First-principles data

PBE predicts that SnCSi (Cm) has an average distance from the C site to its 4 nearest neighbors of 2.128 Å.

PBEsol predicts that SiC (Cm) has an average distance from the C site to its 4 nearest neighbors of 1.798 Å.

PBE gives CSi4 (C2/m) an average distance from the C site to its 4 nearest neighbors of 1.820 Å.

PBEsol gives CSi2O6 (C2) an average distance from the C site to its 4 nearest neighbors of 1.389 Å.